We ran harmonic transition-state theory on RPBE//rev-vdW-DF2 on SiH2Cl2* → SiHCl2* + H* on Co/Si-terminated CoSi(100) with 0.6 iPr-dad per nm² (1.56 nm² cell, iPr-dad: 1,4-diisopropyl-1,4-diazabutadiene) (remark: an adsorbed state may be short-lived) and found that its log10 of the forward rate constant in s⁻¹ (200 °C) is 9.5, its log10 of the forward rate constant in s⁻¹ (300 °C) is 10.2 and its log10 of the forward rate constant in s⁻¹ (400 °C) is 10.7.